DFT results

[r2SCAN] ScHfSn in No. 129: density ρ = 8.13 g cm⁻³, energy relative to the most stable decomposition products = 6 meV/atom, energy of cohesion = 5.11 eV per atom, DOS(EF) = 0.52 per eV per atom
[r2SCAN, harmonic] V3SiC2 in No. 194: r2SCAN-calculated lowest optical vibrational frequency at Γ (minus sign for imaginary modes) = 93 cm^-1, highest q = 0 phonon frequency from the analytic part of the r2SCAN dynamical matrix = 699 cm^-1, r2SCAN minimum phonon frequency ω_min over cell-doubling modes (< 0 if imaginary) = 55 cm^-1, largest imaginary phonon frequency (r2SCAN, given as negative, 0 if none) = 0 cm^-1, highest r2SCAN phonon frequency = 721 cm^-1, mode-averaged phonon frequency ω_avg from the r2SCAN meta-GGA = 383 cm^-1
[HSE06] In3AlN4 in Cm: calculated energy band gap = 1.44 eV
[r2SCAN+rVV10] HgCd4Te5 in R3m, interstitial Pd: interstitial palladium binding energy = -0.60 eV, ΔV_rel(Pd_i) = -0.3 Å^3, difference in total cell magnetic moment (with minus without one interstitial Pd atom) = 0.00 μ_B
[r2SCAN+rVV10] rock-salt ZrN in No. 225: density ρ = 7.29 g cm⁻³, energy of cohesion = 7.41 eV per atom, DOS(EF) = 0.322 per eV per atom; vs observed: density 7.32 g/cm³ (theoretical density), cohesive energy 7.48 eV per atom (NaCl type)
[the study of adsorption in HSE06 (starting from r2SCAN's structures)] Ti2PdCu2(110) surface in No. 71: E_ads(H) from HSE06 = -0.88 eV, adsorption energy E_ads of CO calculated with the HSE06 hybrid functional = -2.017 eV, HSE06 adsorption energy of H relative to that of CO = 1.13 eV
[r2SCAN] TiIr2 in Cmmm: density ρ = 16.49 g cm⁻³, energy relative to the most stable decomposition products = 1 meV/atom, energy of cohesion = 7.16 eV per atom, DOS(EF) = 0.56 per eV per atom
[HSE06 with spin-orbit coupling where it matters, over all directions] PrIO5 in No. 15, carriers: electrons (remark: without spin-orbit coupling): effective mass of electrons = 0.53 m0
[r2SCAN] Ag4In4WO4(SeO4)7(11-1) surface in No. 8 (remark: perhaps lowered by a distortion): surface energy σ = 0.47 J m-2
[r2SCAN] Pd6Al5 in No. 71, O interstitial (O_i): ΔV_rel(O_i) = 2.9 Å^3, difference in total cell magnetic moment (with minus without one interstitial O atom) = 0.00 μ_B
[r2SCAN+rVV10] Pd3Te8(10-10) surface in No. 148: work function = 4.80 eV
[r2SCAN] Sc15C19 in No. 128: magnetic moment per atom = 0.00 μB/atom